r2SCAN gives a hydrogen–hydrogen defect pair (H_i–H_i) in GaP (gallium(III) phosphide) (charge 0, D2d symmetry, local vibrational mode: the 2nd highest of 3, mainly a rattling of the whole H2 molecule, 2-fold degenerate) a wave number within the harmonic approximation of 805 cm⁻¹, a harmonic mode frequency ω (64-site supercell, Brillouin zone sampled at one point) of 804 cm⁻¹ and a harmonic frequency with both H atoms of the defect replaced by D of 575 cm⁻¹.
r²SCAN+rVV10 predicts that a loss peak (mostly the O-H stretch of weakly hydrogen-bonded OH bonded to Si; the lower in wavenumber of 2 such) in the infrared difference spectrum (after less before, reacting groups only, field normal to the surface, 20 cm-1 line width) of the step O-H* + HfCp2Cl2 → O-Hf(C5H5)2Cl* + HCl on α-cristobalite SiO2(101) with a single-silanol density of 4.9 nm⁻² (in-plane cell area of 1.6 nm²) (remark: such values missed their lab check in r2SCAN+rVV10; the product may have lower forms) has a wave number (harmonic) of 3697 cm⁻¹.
r²SCAN+rVV10 predicts that the band of the rock of CH3 bonded to N (the lower in wavenumber of 2 such; 3 modes per cell) at the reacting site after the step SiMe3(NMe2) → SiMe3* + NMe2* on bare (110) surface of InAs (in-plane cell area of 1.6 nm²) (remark: the product may have lower forms) has a harmonic vibrational frequency (intensity-weighted average) of 1115 cm⁻¹ and a harmonic wavenumber ν̃ of the deuterated analogue (D instead of H) of 887 cm⁻¹.
rev-vdW-DF2 predicts that the band of the bend of OH bonded to two Ir (mixed with the bend of CH bonded to two C and Ru; the higher in wavenumber of 2 such; one mode per cell) at the reacting site after the step RuCp2 → C10H9Ru* + H* (RuCp2 dissociates at a C-H bond of a ring) on Ir(111) + 1/4 ML O (fcc hollows, 2×2) (in-plane cell area of 1.0 nm²) (remark: such values missed their lab check in r2SCAN+rVV10; the product may have lower forms) has a wave number (harmonic) of 850 cm⁻¹.